First-principles data

formula, symmetry, case, theory, result
copper, Fm-3m, "(100) cleavage through a layer of substitutional Se on Cu sites, Γ_Se = 3.92 nm⁻² (1 per 4 primitive 2D cells), cell charge q = 0, cleavage between atomic planes spaced by 1.79 Å, pre-cleavage state with Se in the host", r2SCAN meta-GGA, Bader charge on Se -0.50 e; shortest selenium-copper distance 2.527 angstrom; length increase ΔL perpendicular to the sheet 0.27 angstrom
zinc-blende ZnSe, F-43m, "P on Se's site, charge -1, atom: Se with 4 Zn at 2.44 to 2.50 Å, 4.0 Å from the defect", r2SCAN meta-GGA, ground-state partial charge on selenium from Bader analysis -0.80 e; change in Se Bader charge relative to the perfect crystal 0.00 e